{"compound": "A-La₂O₃", "system": "Ni-for-La substitution, charge -2, spin 1/2, about C1 symmetry, nucleus: La with 7 O at 2.37 to 2.72 Å and 1 Ni at 3.02 Å, 3.02 Å from the atom with the most spin", "method": "PBEsol on HSE06 geometries", "remark": "hardly checked against measurements for such a metal; the isotropic part lacks core polarization", "isotropic hyperfine constant a_iso of ¹³⁹La [MHz]": -4.76, "anisotropic ¹³⁹La hyperfine coupling constant b (A∥ = a + 2b) [MHz]": -0.53}